Q: What does r2SCAN give for Sc<sub>3</sub>Mn<sub>2</sub>PdGe<sub>3</sub>(010) surface (No. 38) (11.3 Å film) (remark: not the ground state)?
A: The density of states within about 0.2 eV of the Fermi level is 0.441 states/eV per atom, the spin polarisation near the Fermi level is 31.07 % and the largest spin moment on one atom is 4.094 μB.

Task: estimate the optPBE-vdW result for Ba<sub>2</sub>Sr<sub>6</sub>Ca (No. 12).
Answer: density of states within about 0.2 eV of the Fermi level 1.389 states/eV per atom

Task: estimate the HSE06 result for La<sub>3</sub>Co<sub>2</sub>Ge<sub>4</sub>(010) surface (No. 12) (4.2 Å film).
Answer: density of states within about 0.2 eV of the Fermi level 0.458 states/eV per atom

Task: estimate the LDA result for Sc<sub>3</sub>TeSe(010) surface (No. 11) (5.8 Å film) (remark: doubtful: the cell's symmetry or starting geometry may have kept it from a lower structure).
Answer: density of states within about 0.2 eV of the Fermi level 1.446 states/eV per atom

Q: What does r2SCAN give for Ag<sub>6</sub>Al(001) surface (No. 139) (13.5 Å film)?
A: The density of states within about 0.2 eV of the Fermi level is 0.213 states/eV per atom.

Q: What does MGGAC give for PtAg<sub>2</sub>(10-11) surface (No. 164) (9.2 Å film) (remark: doubtful)?
A: The density of states within about 0.2 eV of the Fermi level is 0.373 states/eV per atom.

Task: estimate the r2SCAN result for Au<sub>3</sub>Ag<sub>3</sub>In<sub>2</sub>(11-20) surface (No. 156) (5.9 Å film) (remark: doubtful).
Answer: density of states within about 0.2 eV of the Fermi level 0.430 states/eV per atom

Task: estimate the r2SCAN result for TaAu<sub>5</sub>(100) surface (No. 12) (6.0 Å film).
Answer: density of states within about 0.2 eV of the Fermi level 0.457 states/eV per atom

Q: What does PBEsol give for TiTaCo<sub>2</sub> (No. 123)?
A: The density of states within about 0.2 eV of the Fermi level is 0.802 states/eV per atom, the mean Fermi velocity is 3.053 10⁵ m/s, the shear modulus (Hill average) is 79.67 GPa, the Young's modulus (Hill average) is 213.7 GPa, the elastic constant C11 is 348.4 GPa and the elastic constant C12 is 156.4 GPa.

Task: estimate the PBEsol result for Nb<sub>4</sub>ZnSnC<sub>2</sub>(11-20) surface (No. 187) (7.9 Å film).
Answer: density of states within about 0.2 eV of the Fermi level 0.680 states/eV per atom

Task: estimate the r2SCAN result for NbNi<sub>2</sub>(10-10) surface (No. 194) (12.3 Å film).
Answer: density of states within about 0.2 eV of the Fermi level 1.262 states/eV per atom

Q: What does HSE06 give for Zr<sub>2</sub>PtGa<sub>2</sub>(100) surface (No. 127) (16.2 Å film)?
A: The density of states within about 0.2 eV of the Fermi level is 0.376 states/eV per atom.